Simulation summary

Compound & Space group & Method & Volume [A^3/atom] \\
\hline
Zr8Ru3Zn & P4/mmm & r2SCAN & 19.4 \\